Formula; Symmetry; System; Functional; Remark; Result; experiment
Os4Si4Th3; #71; -; r2SCAN; -; "density 12.35 g/cm3; energy above the lowest-energy combination of other phases 45 meV atom⁻¹; cohesive energy 7.00 eV/atom; density of states at the Fermi energy 0.58 per eV per atom"; -
PrCuO2; R-3m; -; r2SCAN; 4f moments left out; magnetization M 0.00 μ_B/atom; -
(101) GaPdTb surface; #62; -; RPBE; -; "carbon adsorption energy calculated with the RPBE functional 2.22 eV; energy of adsorption of CH3 (GGA-RPBE) 0.65 eV; C adsorption energy minus CH3 adsorption energy (RPBE) 1.57 eV"; -
ordered Li2Hg0.5Cd0.5SnS4; #1; -; r2SCAN+rVV10; -; V/N 22.6 Å³/atom; -
GeSi; P-3m1; -; HSE06 with spin-orbit coupling; -; calculated VBM–CBM gap 0.65 eV; Si0.5Ge0.5 (alloy, amorphous): optical gap 1.43 eV (film, hydrogenated a-Si,Ge:H, about 50 at.% Ge, magnetron sputtered, Tauc plot)
ordered CaHf0.5Zr0.5O3; #146; -; r2SCAN; -; "density 5.65 g/cm3; energy above the lowest-energy combination of other phases 15 meV atom⁻¹; cohesive energy 6.94 eV/atom"; -
AlAs4Cs2Mn2Zn; #21; -; r2SCAN; the magnetic order is undecided; magnetization M 0.90 μ_B/atom; -
MoO6Re; #225; -; r2SCAN; -; V/N 13.4 Å³/atom; -
Na2ScTe4Y; #164; -; r2SCAN+rVV10; -; calculated smallest valence-to-conduction band separation at the same k-point 1.60 eV; -
GaNbO48Si22; #1; -; r2SCAN+rVV10; -; "density 2.85 g/cm3; energy above the lowest-energy combination of other phases 29 meV atom⁻¹; cohesive energy 6.50 eV/atom"; -
As17H9S19; #1; -; HSE06; -; calculated VBM–CBM gap 2.50 eV; -
Ti4N5; C2/m; (101) surface; r2SCAN; -; work function Φ 3.84 eV; -
O4PbTi; #13; -; r2SCAN+rVV10; -; V/N 11.7 Å³/atom; -
BaN2Zr; #129; -; r2SCAN; -; V/N 18.3 Å³/atom; -
CaPb2ZnTe2O12; P-3; -; r2SCAN+rVV10; -; magnetization M 0.00 μ_B/atom; -
Al2Ru2Ti; #139; -; r2SCAN; -; calculated VBM–CBM gap 0.00 eV; -
ZrCu4Zn; F-43m; (110) surface; r2SCAN; -; E_surf 1.86 J/m2; -
HMg3Ti2; #194; spin polarisation off; r2SCAN; -; ΔE_f -0.04 eV/atom; -
Gd2MgHfO6; Ibca; -; r2SCAN; -; ΔE_f -3.54 eV/atom; -
GeMg2Rh; #194; -; LDA; -; magnetization M 0.00 μ_B/atom; -
I5NaSr2; #55; -; HSE06+D3; -; calculated VBM–CBM gap 3.74 eV; -
AcKTe2; #166; -; DD-r2SCANH with spin-orbit coupling; -; E_g^dir − E_g (DD-r2SCANH) 0.47 eV; -
Ir3PdSb4; #194; -; r2SCAN; -; "density 12.26 g/cm3; cohesive energy 4.74 eV/atom; density of states at the Fermi energy 0.46 per eV per atom"; -
(11-1) AlGeNdO6Sr surface; #11; -; r2SCAN; 4f levels left out; ionization potential 5.63 eV; -